GW (G0W0@r2SCAN) predicts that BaB₄O₇ (space group Pmn2₁, No. 31) has a calculated band-gap energy of 10.13 eV.